Task: estimate the r²SCAN+rVV10 result for the reaction N-AlMe2* + N2H4 → N-AlMe(NHNH2)* + CH4 (co-reactant's ligand exchange; following N-H* + AlMe3 → N-AlMe2* + CH4; the grafted Al is bonded to one N and one NH2 of the surface) on AlN(101̄0) surface terminated by one NH₂ per top-layer Al and one H per top-layer N (periodic surface cell, 0.93 nm²) (remark: the saddle covers only part of the step).
Answer: lower bound on the imaginary vibrational wavenumber of the transition state 1068 cm⁻¹

Q: What does ωB97M-V/SMD//B3LYP-D4 with no outer waters give for aqueous [Ge(H2O)4]²⁺ (distorted seesaw, singlet)?
A: The lowest Ge–O(H2O) WBI is 0.32 and the highest Wiberg bond index (WBI) between Ge and a coordinated water molecule is 0.49.